LDA predicts that MoNi2Al(110) [P4/mmm] (5.7 Å film) (remark: doubtful: it includes the strain energy of another functional's geometry) has an E_surf of 2.54 J m⁻².
HISS+SOC gives Y2Pt2Sn(100) [P4/mbm] (7.6 Å film) (remark: doubtful: it includes the strain energy of another functional's geometry) an E_surf of 1.50 J m⁻².
vdW-DF3-opt1 predicts that Ca3Ag2F8(100) [P2/m] (13.3 Å film) (remark: doubtful: it includes the strain energy of another functional's geometry) has an E_surf of 0.36 J m⁻².
r2SCAN gives Mg6S5Se(010) [C2/m] (16.6 Å film) an E_surf of 1.07 J m⁻².
vdW-DF3-opt1 predicts that LaYRuPd(110) [F-43m] (9.9 Å film) (remark: doubtful: it includes the strain energy of another functional's geometry) has an E_surf of 1.19 J m⁻².
r²SCAN+SOC predicts that ordered Rb0.5K0.5N2(010) [C2/m] (4.4 Å film) (remark: doubtful: it includes the strain energy of another functional's geometry) has an E_surf of 0.31 J m⁻².
mBEEF gives Mg3Y3Pd2Au(10-10) [P-62m] (6.4 Å film) (remark: doubtful: it includes the strain energy of another functional's geometry) an E_surf of 1.19 J m⁻².
PBEsol gives Nb2CN(11-20) [P3m1] (4.6 Å film) an E_surf of 2.96 J m⁻².
r²SCAN+D3(BJ)-ATM+SOC gives ordered AlP0.5Sb0.5(11-20) [R3m] (10.3 Å film) (remark: doubtful: it includes the strain energy of another functional's geometry) an E_surf of 0.74 J m⁻².
HSE12s gives Ti2TaNi2Al5(100) [P4/mbm] (4.3 Å film) (remark: doubtful: it includes the strain energy of another functional's geometry) an E_surf of 1.85 J m⁻².
PBEsol predicts that CoIn2(101) [I4/mcm] (6.3 Å film) (remark: doubtful: the cells may differ in a second way, such as a distortion that only some of them made, so their differences needn't come from the stated change) has an E_surf of 1.02 J m⁻².
r²SCAN+D3(BJ) gives TiGeO4(110) [C2/m] (10.5 Å film) an E_surf of 0.93 J m⁻².